First-principles data

Zr₂N₂O in I4/mmm, #139; DFT-PBEsol; lowest optical phonon at the zone centre (negative if imaginary) 164.4 cm⁻¹; mean electronic relative permittivity 5.914; mean lattice thermal conductivity at 300 K 23.43 W/(m K); lattice thermal conductivity across the c axis at 300 K 27.54 W/(m K); lattice thermal conductivity along the c axis at 300 K 15.22 W/(m K); mean lattice thermal conductivity at 300 K with a single isotope of each element 23.78 W/(m K)
Na₂MnI₅Br in I4mm, #107; DFT-PBEsol; lowest optical phonon at the zone centre (negative if imaginary) -38.68 cm⁻¹